Calculated properties

α-Ga2O3, gallium-site indium, neutral charge state by DFT (PBEsol) → nearest-neighbor In–O distance (3 O atoms) 2.06 Å, k_stretch(In–O) for the 3 nearest O atoms 10.2 eV/Å², In–O distance (4th to 6th nearest O atoms) 2.21 Å, In–O stretching force constant for the 4th to 6th nearest O atoms 4.1 eV/Å²
monoclinic HfO2 (space group P21/c, #14), hafnium-site indium, defect charge of -1 by DFT (r2SCAN) → separation between indium and its 4th closest neighboring oxygen atom 2.22 Å, spring constant along the line from indium to the 4th closest oxygen atom 3.2 eV/Å², separation between indium and its 5th closest neighboring oxygen atom 2.26 Å, spring constant along the line from indium to the 5th closest oxygen atom 2.3 eV/Å², separation between indium and its 6th closest neighboring oxygen atom 2.27 Å, spring constant along the line from indium to the 6th closest oxygen atom 1.6 eV/Å²
m-O2Zr, zirconium-site indium, defect charge of -1 by DFT (PBEsol) → shortest In–O interatomic distance 2.10 Å, In–O stretching force constant for the nearest O atom 6.7 eV/Å², In–O distance to the 2nd nearest O atom 2.13 Å, radial In–O force constant k_r (2nd closest neighbouring O atom) 5.5 eV/Å², In–O distance (3rd nearest O atom) 2.18 Å, spring constant for stretching between indium and the 3rd closest oxygen atom 3.9 eV/Å²
bixbyite In2O3 (space group Ia-3, #206), C2 site of the In sublattice by DFT (PBEsol) → nearest-neighbor In–O distance (2 O atoms) 2.14 Å, k_stretch(In–O) for the 2 nearest O atoms 5.8 eV/Å², In–O distance (3rd to 4th nearest O atoms) 2.21 Å, In–O stretching force constant for the 3rd to 4th nearest O atoms 3.5 eV/Å², In–O distance (5th to 6th nearest O atoms) 2.23 Å, In–O stretching force constant for the 5th to 6th nearest O atoms 3.3 eV/Å²